Computed values

r²SCAN gives Sr3Sc(BO3)3 [R-3] (at 600 kelvin) a frequency at 50% cumulative lattice thermal conductivity of 58 cm^-1 and a frequency at 90% cumulative lattice thermal conductivity of 288 cm^-1.

r²SCAN predicts that NbV2Al [Fm-3m] (at 300 kelvin) has a frequency at 50% cumulative lattice thermal conductivity of 143 cm^-1 and a frequency at 90% cumulative lattice thermal conductivity of 239 cm^-1.